Calculated properties

| formula | system | theory | remark | result |
|---|---|---|---|---|
| amorphous ternary oxide containing indium and gallium in a mole ratio of 1 to 5 | Ga atom (bonded to 4 O at 1.82 to 1.89 Å) (the 3rd highest in coupling of 5 such), non-defective cell, melt-quench realization 6 | HSE06 on r2SCAN geometries | such values missed their lab check; a learned potential made the glass | quadrupole coupling C_Q of ⁷¹Ga -13.6 MHz |
| amorphous Ga2O3 | Ga atom (bonded to 4 O; 3.55 Å from the defect) at an O vacancy (charge 0; the missing O was bonded to 3 Ga; nearest metals Ga at 1.4 Å, Ga at 1.7 Å, Ga at 2.5 Å, Ga at 3.3 Å and Ga at 3.4 Å) | LAK on r2SCAN geometries | such values missed their lab check; a learned potential made the glass | quadrupole coupling C_Q of ⁷¹Ga 16.1 MHz |
| amorphous ternary oxide containing gallium and zinc in a mole ratio of 5 to 1 | Ga atom (with a share of the trapped electrons; neighbours O at 1.85, 1.87 and 1.89 Å; nearest metal Ga at 2.39 Å; 3.36 Å from the defect) at interstitial H (charge -1; as a hydroxyl; nearest metals Ga at 2.3 Å, Ga at 2.5 Å, Ga at 2.6 Å, Zn at 2.7 Å and Ga at 2.9 Å) | HSE06 on r2SCAN geometries | such values missed their lab check; a learned potential made the glass; metals trap two of the electrons | quadrupole coupling C_Q of ⁷¹Ga -19.4 MHz; field-gradient asymmetry η 0.11 |
| amorphous ternary oxide containing gallium and zinc in a mole ratio of 2 to 1 | Ga atom (bonded to 6 O; to 5 O without the defect; 3.68 Å from the defect) at an O vacancy (charge +2; the missing O was bonded to 2 Ga and 1 Zn; nearest metals Zn at 1.7 Å, Ga at 2.2 Å, Ga at 2.6 Å, Ga at 3.1 Å and Zn at 3.1 Å) | LAK on r2SCAN geometries | such values missed their lab check; a learned potential made the glass; includes a lasting rearrangement of the glass | quadrupole coupling C_Q of ⁷¹Ga 26.5 MHz |
| amorphous mixed oxide of indium, gallium and zinc in the atomic proportions 2:3:1 | Ga atom (bonded to 6 O; to 5 O without the defect; 2.54 Å from the defect) at interstitial H (charge +1; as a hydroxyl; nearest metals Ga at 2.5 Å, Zn at 2.6 Å, Zn at 2.8 Å, In at 2.9 Å and In at 2.9 Å) | HSE06 on r2SCAN geometries | such values missed their lab check; a learned potential made the glass | quadrupole coupling C_Q of ⁷¹Ga -24.2 MHz |
| amorphous In-Ga oxide (In:Ga = 1:2) | Ga atom (bonded to 4 O; 3.90 Å from the defect) at interstitial H (charge +1; as a hydroxyl; nearest metals Ga at 2.4 Å, In at 2.8 Å, Ga at 2.8 Å, In at 3.0 Å and Ga at 3.1 Å) | r2SCAN | such values missed their lab check; a learned potential made the glass | quadrupole coupling C_Q of ⁷¹Ga 17.7 MHz; field-gradient asymmetry η 0.78 |
| amorphous mixed oxide of indium, gallium and zinc in the atomic proportions 1:4:1 | Ga atom (bonded to 6 O; 3.47 Å from the defect) at interstitial H (charge +1; as a hydroxyl; nearest metals Ga at 2.3 Å, In at 2.8 Å, Ga at 3.0 Å, Zn at 3.1 Å and Ga at 3.2 Å) | LAK on r2SCAN geometries | such values missed their lab check; a learned potential made the glass; includes a lasting rearrangement of the glass; the sign means little, as η is near 1 | quadrupole coupling C_Q of ⁷¹Ga -17.9 MHz |
| amorphous mixed oxide of indium, gallium and zinc in the atomic proportions 3:2:1 | Ga atom (bonded to 4 O; 3.80 Å from the defect) at an O vacancy (charge 0; the missing O was bonded to 3 In; nearest metals In at 1.7 Å, In at 2.0 Å, In at 2.3 Å, Ga at 3.0 Å and Ga at 3.5 Å) | r2SCAN | such values missed their lab check; a learned potential made the glass | quadrupole coupling C_Q of ⁷¹Ga 14.8 MHz; field-gradient asymmetry η 0.51 |
| amorphous ternary oxide containing gallium and zinc in a mole ratio of 1 to 1 | Ga atom (bonded to 4 O at 1.81 to 1.90 Å) (the highest in coupling of 3 such), non-defective cell, melt-quench realization 3 | HSE06 on r2SCAN geometries | such values missed their lab check; a learned potential made the glass | quadrupole coupling C_Q of ⁷¹Ga 23.9 MHz |
| amorphous In-Ga-Zn oxide (In:Ga:Zn = 1:3:2) | Ga atom (bonded to 5 O; 3.73 Å from the defect) at an O vacancy with one H 2.5 Å away (charge -1; as H on metal; the missing O was bonded to 2 In, 1 Ga and 1 Zn; the metals nearest to the vacant site are In at 1.8 Å, In at 1.9 Å, Ga at 2.3 Å, Zn at 2.5 Å and Zn at 3.7 Å) | LAK on r2SCAN geometries | such values missed their lab check; a learned potential made the glass; metals trap two of the electrons, and in HSE06 such forms are almost never as stable as charge +1 | quadrupole coupling C_Q of ⁷¹Ga 19.4 MHz |